Crystal; Case; Theory; Remark; Result
clean monoclinic HfO₂(1̄11) slab; "S atom (in F3S; bonded to 3 F, and to O of the surface) of reacted SF4 (split into F3S (on Hf and O) and F (on Hf)), coverage 0.76 per nm²"; PBEsol ΔSCF on r2SCAN+rVV10 geometries; "its lab check passed, but had no case like this; other products may be lower; less sure, as electrons probably drifted into a level that the hole pulls down"; S 2p3/2 BE (vs. E_vac of the adsorbate-free surface, one-point calibration to experiment) 174.23 eV
cubic (zinc-blende) ZnS(110) with a 1:1 H₂S:top-layer Zn ratio, one third of the H₂S split to SH + H; "surface S atom (bonded to 3 Zn; accepting an H bond from N, accepting an H bond from S; 2.0 Å below the adsorbate-free surface's top heavy atom) beside reacted NH3 (turned into NH4 (with H from the slab, with no bond to the surface)), coverage 0.82 per nm²"; r2SCAN ΔSCF on r2SCAN+rVV10 geometries; "its lab check passed, but had no case like this; the surface is metastable, as it has a lower form; other products may be lower"; "S 2p3/2 BE (vs. E_vac of the adsorbate-free surface, one-point calibration to experiment) 166.11 eV; S 2p3/2 core-level shift with respect to the substrate line -0.26 eV; initial-state contribution to the substrate-referenced sulfur 2p3/2 binding-energy shift -0.39 eV; final-state contribution to the S 2p3/2 core-level shift relative to the substrate peak 0.13 eV"